intermetallic FeCo2Ni2 (I4mm), Pd_{Co} (next to 8 Co and 4 Fe), 1 in 18 by DFT-PBEsol -> average DOS within approximately ±0.4 eV of the Fermi level 1.115 states/eV per atom, spin polarization around the Fermi energy -43.95 %, total spin magnetic moment of the cell 61.77 Bohr magnetons, maximum atom-resolved spin moment 2.581 Bohr magnetons
ZnMoO4 (P2/c) by HSEsol -> calculated smallest direct gap 3.712 eV; vs observed: band gap = 3.22 eV (wolframite)
(001)-oriented intermetallic Ni3In4 surface (C2/m), 14.7 Å film by DFT-r2SCAN -> average DOS within approximately ±0.2 eV of the Fermi level 0.550 states/eV per atom
Ba2SrTeO6 (R-3), Na_{Ba}, 1 in 8 by TM -> total spin magnetic moment of the cell 1 Bohr magnetons, maximum atom-resolved spin moment 0.047 Bohr magnetons
TiSiC2 (R3m), (11-20) surface, 6.3 Å film by sX-LDA (remark: doubtful: the cells may differ in a second way, such as a distortion that only some of them made, so their differences needn't come from the stated change) -> calculated band gap 0.84 eV
(101)-oriented intermetallic Ca4AuZn surface (P4/mmm), 10.5 Å film by DFT-PBEsol -> surface formation energy 0.85 J m⁻²
Ga5As4Sb (I-4), neutral As_{i}, 40-atom cell by DFT-HSE06 -> calculated largest gap near E_F 0.475 eV, calculated E_gap (HOMO-LUMO) 0.475 eV, total spin magnetic moment of the cell 1 Bohr magnetons, maximum atom-resolved spin moment 0.264 Bohr magnetons
CdHg2Zn2Te5 (cadmium mercury zinc telluride) (C2) by DFT-HSE06 -> shortest interatomic distance 2.664 Å
chalcopyrite BeSiAs2 by MACE-MPA-0+D3(BJ) (machine-learned potential) -> G_Hill 45.21 GPa, Young's modulus E in the Hill approximation 115.9 GPa, elastic stiffness constant C11 127.4 GPa, elastic stiffness constant C12 70.44 GPa, elastic stiffness constant C13 69.74 GPa, elastic stiffness constant C33 121.9 GPa
pyrochlore La2Ir2O7 by SCAN+rVV10 -> average DOS within approximately ±0.4 eV of the Fermi level 0.394 states/eV per atom
Hf3ZrC2N2 (C2/m), neutral Hf vacancy (next to 2 C and 4 N), 32-atom cell, from the pure elements by PET-OMAD-S (machine-learned potential) -> E_form 5.05 eV
NbSeI3 (C2/c) by PBEsol+DMFT -> maximum dynamically screened moment of a d shell in the paramagnetic state 0.017 Bohr magnetons, max. instantaneous d moment 1.640 Bohr magnetons
Ni5PdGe3 (nickel palladium germanide) (Amm2) by DFT-r2SCAN -> average distance d_avg from Ni to the 4 nearest atoms 2.441 Å
PtGaSi (platinum gallium silicide) (P4/nmm) by MACE-MPA-0 (machine-learned potential) -> elastic stiffness constant C44 25.67 GPa, Voigt-Reuss-Hill Poisson ratio ν_VRH 0.410, longitudinal sound velocity v_l (polycrystalline) 3.836 km s⁻¹, S-wave velocity of the polycrystalline material 1.500 km s⁻¹, θ_D^el 196.9 K
(010)-oriented B19′ TiPd surface, 6.8 Å film by DFT-r2SCAN -> surface formation energy 1.98 J m⁻²
ZnAl2GeN4 (I-42m), Bi_{Zn}, 1 in 5 by DFT (LDA) (remark: doubtful) -> total spin magnetic moment of the cell 0.007 Bohr magnetons, maximum atom-resolved spin moment 0.000 Bohr magnetons
intermetallic Ni4Au2Sn7, (001)-oriented slab, about 8 Å thick (on the ordered crystal's own axes) by OFR2 -> vacuum work function 4.66 eV
SnWMoSe6 (tin tungsten molybdenum selenide) (Cm) by r²SCAN+D3(BJ) -> D_calc 7.166 g/cm³, average nearest-neighbour interatomic distance 2.561 Å, a 16.61 Å, length of lattice vector b 3.440 Å, unit cell dimension c 7.491 Å, β (conventional cell) 109.2 degrees
BaMn3As3 (P63/m), (10-10) surface, 15.0 Å film by DFT-HSE06 (remark: doubtful) -> vacuum work function 2.99 eV
Hf3Zr4VN8 (R-3m), neutral Zr vacancy (site 2 of 2), 32-atom cell, from the pure elements by MACE-MPA-0 (machine-learned potential) -> E_form 1.93 eV
V4Co4Si3Ge (P-43m) by WC (remark: doubtful: it includes the strain energy of another functional's geometry) -> ΔH_mix relative to VCoSi (F-43m) and VCoGe (F-43m) 0.583 meV per atom
PtPdNi2 (R3m), (11-20) surface, 5.3 Å film by DFT-HSE06 -> total magnetic moment per atom 0.69 Bohr magnetons per atom
CaIrP (calcium iridium phosphide), (100)-oriented slab, about 8 Å thick (on the ordered crystal's own axes), with Ba for the outermost Ca by HISS -> average DOS within approximately ±0.2 eV of the Fermi level 0.302 states/eV per atom, spin polarization around the Fermi energy 29.93 %, maximum atom-resolved spin moment 0.129 Bohr magnetons
(010)-oriented intermetallic RuCo5Al6 surface (Cmmm), 6.0 Å film by DFT-PBEsol -> surface formation energy 2.60 J m⁻²
BaSi2 (barium silicide) (P4_332), neutral Ba_{i}, 24-atom cell, Si-rich by LAK (remark: doubtful: it includes the strain energy of another functional's geometry) -> E_form 5.34 eV
intermetallic Fe2PtNi (I4/mmm) by HISS -> average DOS within approximately ±0.4 eV of the Fermi level 0.307 states/eV per atom, spin polarization around the Fermi energy -47.09 %, maximum atom-resolved spin moment 3.354 Bohr magnetons
NaInTiF6 (sodium indium titanium fluoride) (P312), Cl_{F}, 1 in 18 by DD-r²SCANH -> calculated largest gap near E_F 5.615 eV, calculated E_gap (HOMO-LUMO) 5.615 eV
MgCrPd6 (P4/mmm) by DFT-HSE06 -> average DOS within approximately ±0.4 eV of the Fermi level 0.568 states/eV per atom, spin polarization around the Fermi energy -22.44 %, maximum atom-resolved spin moment 3.741 Bohr magnetons
(010)-oriented intermetallic Ba2SrAg surface (Pnma), 11.1 Å film by DFT-HSE06 (remark: doubtful: it includes the strain energy of another functional's geometry) -> surface formation energy 0.35 J m⁻²
θ-Al2O3, Mo_{Al} (6-fold site), 1 in 12 by DFT-r2SCAN -> calculated largest gap near E_F 2.608 eV, calculated E_gap (HOMO-LUMO) 2.608 eV; vs observed: undoped Al2O3 (θ, C2/m): band gap = 7.4 eV
Y2FeC2 (yttrium iron carbide) (C2/m), (001) facet, 22.5 Å film by HSE12s -> total magnetic moment per atom 0.38 Bohr magnetons per atom
(001)-oriented intermetallic IrRh8 surface (I4/mmm), 7.6 Å film by DFT (LDA) -> average DOS within approximately ±0.2 eV of the Fermi level 1.895 states/eV per atom